formula & case & method & remark & (0/-1) charge transition level above the VBM of monoclinic HfO2 [eV] \\
\hline
an O vacancy with added H near the interface of monoclinic HfO2(001) on amorphous SiO2 & 0.6 Å into the amorphous SiO2 from interface 1 & TASK & one site in one model; a metastable level in HSE06; its rebonding leaves an atom further out short of a bond; the same calculation in HSE06 missed its lab check & 4.29 \\